DFT results

Q: What does r²SCAN give for Pca2₁ Hf0.5Zr0.5O2 with Lu on 12.5% and Ta on 12.5% of the cation sites (stress-free cell, one SQS of composition Hf12Zr12Lu4Ta4O64, uniform +P to -P reversal, polar ↔ spacer layers) (remark: the same calculation in r2SCAN+rVV10 missed its lab check; another path to the same state is lower; real films switch at far lower fields)?
A: The forward intrinsic coercive field (maximum-slope estimate from the switching path) is 11.5 MV/cm and the homogeneous-switching coercive field from the path's steepest slope, backward is 12.2 MV/cm.

Task: estimate the PBEsol on r²SCAN geometries result for the intrinsic stacking fault lying in the (111) plane of random substitutional fcc Al0.917Zn0.083 (segregation-free) (remark: the same calculation in r2SCAN missed its lab check).
Answer: planar fault energy 146 mJ/m²